Simulation summary

Task: estimate the PET-MAD-S 1.6+D3(BJ) (machine-learned potential) result for GeSSe [P3m1].
Answer: E_f -0.26 eV per atom

Q: What does PET-OMAD-S (machine-learned potential) give for Al2Ga2P3N [Amm2] (periodic 1/1 multilayer)?
A: The arithmetic mean of the Voigt and Reuss shear moduli is 50.70 GPa, the Hill Young's modulus EH is 128.6 GPa and the max. Γ phonon freq. (computed cell) is 597.2 cm^-1.

Q: What does DFT-PBEsol give for ZnCdTe2 [P-4m2]?
A: The harmonic mean of the directional hole effective masses is 0.156 mₑ.

Q: What does DFT-r2SCAN give for K4Ag2AsP [Amm2] (periodic 1/1 multilayer)?
A: The average electron effective mass is 0.40 mₑ.

Task: estimate the DFT-PBE result for a sheet of WSSe (bilayer, parallel stacking, S above a hollow site) (remark: doubtful).
Answer: ionization potential (IP) 4.19 eV

Q: What does DFT-r2SCAN give for a sheet of TaS2 (remark: doubtful: it includes the strain energy of another functional's geometry)?
A: The E_f is -1.18 eV per atom.

Task: estimate the DFT-r2SCAN result for SiGeO4 [F-43m] (periodic 1/1 multilayer).
Answer: ρ 2.431 g/cm³, average distance from each atom to its closest neighbor 1.623 Å, lattice constant a 7.664 Å, average bond length from Si to its 4 closest atoms 1.604 Å and average bond length from Ge to its 4 closest atoms 1.714 Å

Task: estimate the rev-vdW-DF2 result for a sheet of GeBi2Te4 (two monolayers in the same orientation, tellurium above tellurium).
Answer: lattice constant a 4.333 Å, average distance from each atom to its closest neighbor 3.038 Å, out-of-plane distance between the outermost atoms 26.00 Å and center-to-center interlayer distance 14.92 Å

Q: What does Stillinger-Weber (force field) give for Zn2TeS [Cm]?
A: The V/N is 24.2 Å³ per atom.

Task: estimate the DFT-PBE result for SiGeN2O [Cm] (periodic 2/2 multilayer).
Answer: average electron effective mass 0.46 mₑ

Q: What does DFT-r2SCAN give for ZrSiN2O [Cc]?
A: The calculated band gap is 3.81 eV.

Q: What does vdW-DF-cx give for a sheet of GaS?
A: The EA is 3.84 eV.

Task: estimate the HSEsol result for a sheet of InGaSeTe (2L, θ = 180°, Te atop Se) (remark: doubtful).
Answer: EA 4.42 eV

Q: What does DFT-PBEsol give for SnC [P63mc]?
A: The average electron effective mass is 0.07 mₑ.

Q: What does WC give for Pb2GeSn [P-4m2]?
A: The DOS within ~0.4 eV of EF is 0.226 states/eV per atom.

Task: estimate the DFT-PBEsol result for K2PtSeS [Pmmm] (periodic 1/1 multilayer).
Answer: harmonic mean of the directional hole effective masses 1.318 mₑ